ZrMgF6 [P4/mmm, no. 123] by HSE06 => ΔE_f -3.59 eV per atom
SnTi2HfS8 [P3m1, no. 156] by r²SCAN+D3(BJ) => effective mass of electrons 1.05 m_0
SnPb2S3 [P-3m1, no. 164] by HSE06 (remark: doubtful) => calculated band gap E_g 0.51 eV
C21H12OS2 [P2/c, no. 13] by PBEsol+D3(BJ) => calculated lowest direct band-gap energy E_dir 0.850 eV
Ni2CoWGe2 [P4mm, no. 99], on the lattice of WPdNi2Ge2 by HSE06 => calculated band gap E_g 0.00 eV
C3Te2 [Cmce, no. 64], at 2 GPa by rev-vdW-DF2 => mean atomic volume 20.3 A^3/atom
Fe3As [P6_3/mmc, no. 194] by PBEsol => ΔE_f -0.02 eV per atom
Ta4Zr3C7 [R3m, no. 160], -3% biaxial strain in the (0001) plane by vdW-DF-cx => DOS within ~0.4 eV of E_F 0.270 states/eV per atom
Mg4KPAs2 [P4/mmm, no. 123] by OFR2 => calculated lowest direct band-gap energy E_dir 1.425 eV
CdSr2GeN [P2_1/m, no. 11], on the lattice of Sr2ZnGeN by PBEsol => nearest-neighbor distance averaged over all atoms 2.360 Å, average distance from the Cd site to the atoms in its nearest-neighbour shell 2.110 Å
Cu2Rh6Ca3Ba [R3m, no. 160], on the lattice of BaCa3Pt6Cu2 by r²SCAN+rVV10 => calculated band gap E_g 0.00 eV
H4MnAs3NS6 [R3], +0.75% biaxial strain in the (0001) plane by PBEsol (remark: doubtful) => effective mass of electrons 0.89 m_0